DFT results

gaseous [GaBr3]2, name: gallium tribromide dimer by ωB97X-D3(BJ) → Hirshfeld charge on each Ga atom 0.34 e, least positive Hirshfeld charge on one Br atom -0.17 e, most positive Hirshfeld charge on one Br atom -0.01 e